First-principles data

short-circuited W(110)/Pca2_1-Hf0.5Zr0.5O2(001)/W(110) heterostructure, 8 cation planes thick, ordered alloy, bcc W strained to fit the film, abrupt single-domain model, polarization counted from cubic fluorite, with Ti in place of all the outermost cations at its top interface by RPBE on r²SCAN+rVV10 geometries (remark: not checked against measurements) => difference in average electron barrier height of the two interfaces (polarization up minus down) -0.06 eV, ΔE (Pup state minus P_down state) -0.38 J/m2
short-circuited Mo(110)/Pca2_1-Hf0.5Zr0.5O2(001)/Mo(110) heterostructure, 8 cation planes thick, ordered alloy, bcc Mo strained to fit the film, abrupt single-domain model, polarization counted from cubic fluorite, with Nb in place of all the outermost cations and 1/2 O added for each outermost cation at its top interface by LDA on r²SCAN+rVV10 geometries (remark: not checked against measurements) => difference in average electron barrier height of the two interfaces (polarization up minus down) -0.10 eV, ΔE (Pup state minus P_down state) -0.69 J/m2